crystal	case	method	remark	¹⁷O QCC (C_Q) [MHz]
a-InGaZnO₄ (cooling rate 3 K/ps)	O atom (bonded to 1 In, 1 Ga and 1 Zn at 1.83 to 2.12 Å), defect-free, melt-quenched sample 2	LAK on r²SCAN geometries	such values missed their lab check; a learned potential made the glass	3.28